Simulation summary

Compound  Case  Method  Remark  Result
Si(100)-(2×1) surface with every surface dimer terminated by one F per atom  etch step (*Ge)(*Si)SiF2 + HF(g) → (*Si)SiF3 + *GeH (HF breaking the Si-Ge back bond; once the site has reacted with 1 F2; Ge in place of one of the site's Si neighbours), 1.18 nm² slab cell  transition-state theory on r²SCAN+rVV10  this method missed its lab check on barriers  log10 of the reaction rate per free site (s⁻¹) from the gas at 1 Torr and 25 °C -12.3; log10 of the reaction rate per free site (s⁻¹) from the gas at 1 Torr and 250 °C -5.9; log10 of the reaction rate per free site (s⁻¹) from the gas at 1 Torr and 600 °C -2.4; log10 of the unimolecular rate constant in s⁻¹ at 25 °C, adsorbed state to transition state -8.3; log10 of the unimolecular rate constant in s⁻¹ at 250 °C, adsorbed state to transition state 0.4; log10 of the unimolecular rate constant in s⁻¹ at 600 °C, adsorbed state to transition state 5.1
α-cristobalite SiO2(101) slab terminated by 4.9 single Si–OH groups per nm² of surface  etch step (*O)3SiBr + HF(g) → (*O)2SiBrF + *OH (HF breaking the Si-O back bond), A_cell = 1.63 nm²  transition-state theory on r²SCAN+rVV10  this method missed its lab check on barriers  log10 of the reaction rate per free site in s⁻¹ from the gas phase at 1 Torr and 250 °C -6.7; log10 of the reaction rate per free site in s⁻¹ from the gas phase at 1 Torr and 600 °C -3.1; common logarithm of the rate coefficient in s⁻¹ for crossing the barrier from the adsorbed state at 25 °C -13.4; common logarithm of the rate coefficient in s⁻¹ for crossing the barrier from the adsorbed state at 250 °C -2.4; common logarithm of the rate coefficient in s⁻¹ for crossing the barrier from the adsorbed state at 600 °C 3.4